Simulation summary

Crystal  Space group  Method  Result
tetragonal Ca2IrPd3Sb4 (calcium iridium palladium antimonide)  P-4m2  DFT (r2SCAN)  ρλ along the worst axis 29.0 ×10⁻¹⁶ Ω m²
monoclinic Fe3Ni6Ge (iron nickel germanide)  P21/m  DFT (r2SCAN)  ρλ along the worst axis 20.2 ×10⁻¹⁶ Ω m²; degree of spin polarization of the current 76 %
Mg2Pd3Sn  R-3m  DFT (r2SCAN)  ρλ along the worst axis 38.2 ×10⁻¹⁶ Ω m²
MgTi2Co2  P4/mbm  DFT (r2SCAN)  ρλ along the worst axis 22.7 ×10⁻¹⁶ Ω m²
Sc3MgGa12  P4/mmm  DFT (r2SCAN)  ρλ along the worst axis 12.1 ×10⁻¹⁶ Ω m²
monoclinic intermetallic Sr2Cu2Ga3  C2/m  DFT (r2SCAN)  ρλ along the worst axis 61.9 ×10⁻¹⁶ Ω m²
monoclinic Ba4SnTeBr2  P2/m  r2SCAN+rVV10  ρλ along the worst axis 441 ×10⁻¹⁶ Ω m²
orthorhombic intermetallic Ca2Cu3Zn  Fmmm  DFT (r2SCAN)  ρλ along the worst axis 15.6 ×10⁻¹⁶ Ω m²
monoclinic Y4GeAsTe2  P2/m  r2SCAN+rVV10  ρλ along the worst axis 32.7 ×10⁻¹⁶ Ω m²
monoclinic Ta2NbC2 (tantalum niobium carbide)  C2/c  DFT (r2SCAN)  ρλ along the worst axis 26.4 ×10⁻¹⁶ Ω m²
TaMnCo  Imma  DFT (r2SCAN)  ρλ along the worst axis 17.1 ×10⁻¹⁶ Ω m²; degree of spin polarization of the current -6 %
orthorhombic Y2ZrCu4Si4 (yttrium zirconium copper silicide)  Immm  DFT (r2SCAN)  ρλ along the worst axis 25.9 ×10⁻¹⁶ Ω m²
trigonal V4CAs2N  P-3m1  DFT (r2SCAN)  ρλ along the worst axis 15.1 ×10⁻¹⁶ Ω m²
tetragonal ErMn2Si2 (erbium manganese silicide)  I4/mmm  DFT (r2SCAN)  ρλ along the worst axis 19.6 ×10⁻¹⁶ Ω m²
LaSc2In3  P4/mmm  DFT (r2SCAN)  ρλ along the worst axis 51.9 ×10⁻¹⁶ Ω m²
trigonal Sc3ZrC2Se2  P3m1  DFT (r2SCAN)  ρλ along the worst axis 338 ×10⁻¹⁶ Ω m²